DFT results

crystal & system & functional & remark & relative energy (wurtzite phase = 0) [meV per formula unit] \\
\hline
planar-constrained hexagonal h-Al$_{0.75}$Sc$_{0.25}$N with 16.7% of the cations replaced by Gd & σ = 0, single SQS configuration, Al$_{28}$Sc$_{12}$Gd$_{8}$N$_{48}$ & HSE06 on r²SCAN+rVV10 geometries & not checked against measurements & 138.8 \\
Al$_{0.67}$Sc$_{0.33}$N in the flat-layer P6_3/mmc-type hexagonal structure (planarity imposed), cation sites 18.8% occupied by Si and 6.25% vacant for charge neutrality & σ = 0, single SQS configuration, Al$_{20}$Sc$_{16}$Si$_{9}$N$_{48}$ & DFT-r2SCAN & not checked against measurements & 124.4 \\
ZB ZnO containing 16.7% lithium and 16.7% boron (cation basis) & σ = 0, single SQS configuration, Zn$_{32}$Li$_{8}$B$_{8}$O$_{48}$ & r²SCAN+rVV10 & not checked against measurements & -0.7 \\
ZB GaN containing 8.33% zinc and 8.33% hafnium (cation basis) & σ = 0, single SQS configuration, Ga$_{40}$Zn$_{4}$Hf$_{4}$N$_{48}$ & DFT (LDA) & not checked against measurements & 3.9 \\
ZB GaN containing 12.5% magnesium and 12.5% zirconium (cation basis) & σ = 0, single SQS configuration, Ga$_{36}$Mg$_{6}$Zr$_{6}$N$_{48}$ & DFT (LDA) & not checked against measurements & 15.8 \\
planar-constrained hexagonal h-AlN with 16.7% of the cations replaced by Ga & σ = 0, single SQS configuration, Al$_{40}$Ga$_{8}$N$_{48}$ & HSE06 on r²SCAN+rVV10 geometries & not checked against measurements & 287.9 \\
Mg-doped zinc-blende ZnO (25% of cations replaced) & σ = 0, single SQS configuration, Zn$_{36}$Mg$_{12}$O$_{48}$ & DFT-r2SCAN & not checked against measurements & 21.7 \\
h-BN-like bulk AlN (layers kept flat) with 8.33% cation-site Zn and 8.33% anion-site O substitution & σ = 0, single SQS configuration, Al$_{44}$Zn$_{4}$N$_{44}$O$_{4}$ & HSE06 on r²SCAN+rVV10 geometries & not checked against measurements & 222.9 \\